Computed values

We ran HSE06 on Ge(111)/NiGe(101) heterointerface with Ga atoms occupying Ge sites (1.79×10¹⁴ per cm²) (remark: an idealized interface; the same calculation in r2SCAN failed its lab check) and found that its segregation energy relative to bulk germanium is -0.86 eV, its segregation energy from bulk NiGe is -0.30 eV and its partitioning energy (bulk NiGe minus bulk Ge) is -0.55 eV.

We ran r2SCAN on arsenic replacing silicon at the interface between CoSi(001) and Si(001) (1.35×10¹⁴ per cm²) (remark: a nearly equal site gives another shift; the contact is strongly strained; the reference site may not be converged; an idealized interface; this method failed its lab check) and found that its segregation energy relative to bulk silicon is -0.80 eV, its segregation energy from bulk CoSi is -2.02 eV and its partitioning energy (bulk CoSi minus bulk Si) is 1.22 eV.